Simulation summary

thortveitite-type In2Si2O7, -3% biaxial strain in the (010) plane by r2SCAN meta-GGA (remark: doubtful) → hole effective mass (harmonic mean over directions) 2.289 m0
Hf2ZrSnS8 (P1, No. 1), P1 order by PBE0 (remark: doubtful: it includes the strain energy of another functional's geometry) → total-energy difference E − E(ordered C2/m) 1.179 meV/atom
SiGe (I-4) by PBE0 → calculated band-gap energy 1.69 eV; vs measured: Si0.5Ge0.5 (alloy, amorphous): optical gap = 1.43 eV (film, hydrogenated a-Si,Ge:H, about 50 at.% Ge, magnetron sputtered, Tauc plot)
ZnMg5Se4Te2 (P3m1) by PBEsol+D3 → conduction-band effective mass 0.18 m0
BaMg2Si2O7 (C2/c, No. 15) by r2SCAN meta-GGA → lowest optical-branch frequency at the BZ center (negative for an imaginary mode) 54.30 cm-1
SbInF6 (R-3, No. 148), -2.25% biaxial strain in the (0001) plane, other dimensions held by SevenNet-0 (machine-learned potential) (remark: doubtful: it relaxed to a cell whose proportions differ from the given one's by over 8%) → energy relative to the unstrained structure 0.823 meV/atom, avg. in-plane stress (+ = tension) -0.290 GPa
Co2Sn3 (P-3m1, No. 164) by HSE06 hybrid DFT → calculated band-gap energy 0.00 eV
C15 LuNi2 by r2SCAN meta-GGA → density of states within about 0.2 eV of the Fermi energy 0.596 states/eV per atom
Y2Si2S7 (C2/m, No. 12) by DFT-LDA (remark: doubtful: it includes the strain energy of another functional's geometry) → E_f -1.27 eV/atom
ordered In0.5Ga1.5Al2NP3 (Cm, No. 8), +1.2% shear strain between [100] and [010] by r2SCAN meta-GGA → energy relative to the unstrained structure 0.340 meV/atom, τ 0.477 GPa
PbMoF6 (P312, No. 149) by PET-OMat-S (machine-learned potential) → mean atomic volume 18.2 Å³/atom
PtGe4 (P3121) by r2SCAN meta-GGA → compression modulus 103 GPa
TaWSSe3 (P-3m1, No. 164), at 2 GPa by r2SCAN+D3(BJ) → mean atomic volume 19.9 Å³/atom
CdPb4S4Se (R3m), +2.25% uniaxial strain along [11-20], other dimensions held by DFT (PBEsol) → conduction-band effective mass 0.15 m0
Ni2CuIn (Pmmn, No. 59) by mBEEF → E_f -0.07 eV/atom
FeCdGe2As4 (I-4) by DFT (PBEsol) → magnetic moment 0.36 μB per atom
BaCuPS4 (I-4, No. 82) by DFT (PBEsol) → compression modulus 36 GPa
Ca2C (Fm-3m, No. 225) by M05-2X → calculated Eg (direct) 3.163 eV
Hf3SiO (Cmcm, No. 63), at 6 GPa by DFT (PBEsol) → mean atomic volume 15.0 Å³/atom
LaFeSi (P4/nmm, No. 129), +3% biaxial strain in the (100) plane, other dimensions held by optB88-vdW → density of states within about 0.2 eV of the Fermi energy 0.973 states/eV per atom, energy relative to the unstrained structure 17.59 meV/atom, avg. in-plane stress (+ = tension) 4.319 GPa
ordered Ga0.2Al0.8P0.8As0.2 (R3m, No. 160), +1.2% shear strain between [0001] and [11-20] by PET-MAD-S 1.6 (machine-learned potential) → energy relative to the unstrained structure 0.351 meV/atom, τ 0.469 GPa
CsO2Cl (Cmcm, No. 63), +3% biaxial strain in the (100) plane, other dimensions held by r2SCAN meta-GGA → calculated Eg (direct) 3.227 eV
LiAg6Al (P4/mmm, No. 123) by DFT (PBEsol) (remark: without LO-TO splitting) → top zone-centre optical mode 316 cm-1
CuNCO (Cm, No. 8), +1.2% uniaxial strain along [010] by WC → calculated Eg (direct) 2.644 eV